r²SCAN run on VCuPd2 (space group I-4m2) finished: softest optical mode frequency at q = 0 (negative if unstable) = 160.2 1/cm
PBEsol run on Fe2Pd3Ni (space group No. 12) finished: softest optical mode frequency at q = 0 (negative if unstable) = 108.6 1/cm